DFT results

Calculations on YFeNi3Pt (P-6m2, #187) with GGA-PBEsol yield a formation energy per atom of -0.3 eV per atom.

Calculations on Suzuki phase Na6MnCl8 with r2SCAN meta-GGA yield a formation energy per atom of -2.0 eV per atom.